First-principles data

Task: estimate the r2SCAN+rVV10 result for CmH2At in R-3m.
Answer: dNN(Cm–H) 2.28 angstrom and shortest H–At bond length 3.23 angstrom

Q: What does r2SCAN+rVV10 give for RbAgMg2Br6 in C2/c?
A: The shortest Mg–Br bond length is 2.47 angstrom, the shortest Ag–Br bond length is 2.63 angstrom and the shortest Rb–Br bond length is 3.27 angstrom.

Task: estimate the r2SCAN result for cesium rubidium plutonium oxide (Cs2Rb3PuO6) in C2/m.
Answer: shortest Pu–O bond length 2.02 angstrom, shortest Rb–O bond length 2.77 angstrom and shortest Cs–O bond length 3.00 angstrom

Task: estimate the r2SCAN result for Y2NiRh3Ga4 in P-4m2.
Answer: shortest Ni–Ga bond length 2.42 angstrom, shortest Rh–Ga bond length 2.42 angstrom and shortest Y–Ga bond length 3.14 angstrom

Q: What does r2SCAN give for Mg14ZrMn in Amm2?
A: The shortest Mg–Mn bond length is 3.04 angstrom, the closest Mg–Mg contact distance is 3.07 angstrom and the shortest Mg–Zr bond length is 3.10 angstrom.

Q: What does r2SCAN give for WMo in P-1?
A: The closest Mo–Mo contact distance is 2.73 angstrom and the shortest W–Mo bond length is 2.73 angstrom.

Task: estimate the r2SCAN result for TaV2Sn intermetallic in P4/mmm.
Answer: shortest Ta–V bond length 2.75 angstrom and shortest V–Sn bond length 2.86 angstrom

Task: estimate the r2SCAN+rVV10 result for C16H15ClN2OS in P-1.
Answer: shortest C–Cl bond length 1.73 angstrom

Task: estimate the r2SCAN result for yttrium nickel indium silicide (Y3NiIn3Si2) in P-62m.
Answer: shortest Ni–In bond length 2.74 angstrom, shortest In–Si bond length 2.78 angstrom and shortest Y–Ni bond length 2.91 angstrom

Task: estimate the r2SCAN result for zirconium cadmium hydride (Zr3CdH) in Pm-3m.
Answer: shortest Zr–H bond length 2.24 angstrom and shortest Zr–Cd bond length 3.16 angstrom

Task: estimate the r2SCAN result for W2CoRh intermetallic in P4/mmm.
Answer: shortest W–Co bond length 2.64 angstrom and closest Rh–Rh contact distance 2.72 angstrom

Task: estimate the r2SCAN result for ordered SrSn0.5Si0.5 in Amm2.
Answer: shortest Sn–Si bond length 2.74 angstrom and shortest Sr–Si bond length 3.34 angstrom